{"formula": "Pt1 Sn3 Sr3", "sg": "P-1", "case": "germanium at the tin position (GeSn) (next to 1 Pt and 1 Sn), 1 in every 12 substituted", "xc": "r²SCAN+D3(BJ)-ATM", "density of states within about 0.4 eV of the Fermi level [states/eV per atom]": 0.402}
{"formula": "Al4 Co1", "sg": "I4/mmm", "case": "neutral aluminum-on-cobalt antisite (AlCo), supercell of 25 atoms", "xc": "HSEsol", "density of states within about 0.4 eV of the Fermi level [states/eV per atom]": 0.289}
{"formula": "Mg1 Sb2 Zr1", "sg": "P-3m1", "case": "silver at the magnesium position (AgMg), 1 in every 9 substituted", "xc": "DFT-HSE06", "substitution energy [eV]": 1.06}
{"formula": "Ta5Ru6Cu", "sg": "Immm", "case": "(001) surface, 19.7 Å film", "xc": "DFT-HSE06", "work function [eV]": 4.94}
{"formula": "thortveitite-type In2Ge2O7", "sg": "C2/m", "case": "B substituting for Ge, 1 in 6", "xc": "r²SCAN+D3(BJ)-ATM", "net spin moment of the cell [μB]": 1, "largest spin moment on one atom [μB]": 0.400}
{"formula": "Hf2 Mo1 Ru1", "sg": "P4/mmm", "case": "(110) facet, 4.6 Å thick film", "xc": "HSEsol", "calculated band gap [eV]": 0.00}
{"formula": "Hf2 Sn2 Ta1 W3", "sg": "Cm", "xc": "PET-OMat-S (machine-learned potential)", "formation energy [eV per atom]": -0.03}
{"formula": "Cu2GeSe2Te", "sg": "Imm2", "case": "(100) surface, 8.1 Å film", "xc": "mBEEF", "ionization energy [eV]": 5.15}
{"formula": "K5F4Cl", "sg": "R-3m", "case": "neutral F vacancy (site 1 of 2), 40-atom cell", "xc": "DFT-PBEsol", "net spin moment of the cell [μB]": 1, "largest spin moment on one atom [μB]": 0.021}
{"formula": "Cs2ZnSnTeSe3", "sg": "Cm", "xc": "DFT-PBEsol", "bulk modulus [GPa]": 20}
{"formula": "Ag3 La4 Pd1", "sg": "P4/mmm", "case": "(110) facet, 13.2 Å thick film", "xc": "DFT-r2SCAN", "remark": "doubtful", "density of states within about 0.2 eV of the Fermi level [states/eV per atom]": 0.890}
{"formula": "TaVCrC2", "sg": "R3m", "case": "(11-20) surface, 5.9 Å film", "xc": "DFT-PBEsol", "surface energy [J/m²]": 3.44}
{"formula": "silicon dioxide", "sg": "I41/amd", "xc": "DFT-PBEsol", "density [g/cm³]": 3.854, "mean distance to the nearest neighbour [Å]": 1.762, "mean distance from Si to its 6 nearest neighbours [Å]": 1.778, "experiment": "SiO2 (amorphous, fused quartz): density = 2200 kg/m³ (298 K)"}
{"formula": "Ti5NbIr6", "sg": "Immm", "case": "(001) surface, 12.2 Å film", "xc": "DFT-PBEsol", "surface energy [J/m²]": 2.87}
{"formula": "Al1 Bi1 S2", "sg": "P2/c", "case": "(110) facet, 9.6 Å thick film", "xc": "DFT-r2SCAN", "ionization energy [eV]": 5.39}
{"formula": "SrY2O4", "sg": "Fd-3m", "xc": "LAK", "electron effective mass [electron masses]": 0.46}
{"formula": "ordered Hf0.5Zr1.5N", "sg": "Cmmm", "case": "tin at the hafnium position (SnHf), 1 in every 4 substituted", "xc": "GAM", "density of states within about 0.4 eV of the Fermi level [states/eV per atom]": 0.476}
{"formula": "Rb1 Sb1 Sr1", "sg": "P4/nmm", "case": "(100) facet, 8.4 Å thick film", "xc": "DFT (LDA)", "remark": "doubtful: it includes the strain energy of another functional's geometry", "surface energy [J/m²]": 0.43}
{"formula": "Pd2In3", "sg": "P-3m1", "xc": "DFT-r2SCAN", "volume [Å³ per atom]": 20.0}
{"formula": "LaCuNiGe2", "sg": "Cmme", "case": "Al substituting for Ge (5-fold site), 1 in 12", "xc": "DFT (LDA)", "remark": "doubtful: it includes the strain energy of another functional's geometry", "substitution energy [eV]": 0.64}
{"formula": "Al1 Cu1 Ti1", "sg": "P-6m2", "case": "neutral aluminum-on-copper antisite (AlCu), supercell of 36 atoms", "xc": "DFT (LDA)", "density of states within about 0.4 eV of the Fermi level [states/eV per atom]": 0.730}
{"formula": "Al6 Co1 Rh2 Ru3", "sg": "Cmmm", "xc": "DFT-r2SCAN", "density of states within about 0.4 eV of the Fermi level [states/eV per atom]": 0.441}
{"formula": "Ga2 O1 Ti6", "sg": "Fm-3m", "case": "(111) facet, 4.6 Å thick film", "xc": "SG4", "remark": "doubtful: it includes the strain energy of another functional's geometry", "surface energy [J/m²]": 2.35}
{"formula": "zirconium(II) iodide", "case": "neutral iodine vacancy (VI) (site 2 of 2) in a sheet, supercell of 36 atoms", "xc": "DFT-r2SCAN", "calculated widest gap near the Fermi level [eV]": 0.312, "calculated gap between filled and empty levels [eV]": 0.312}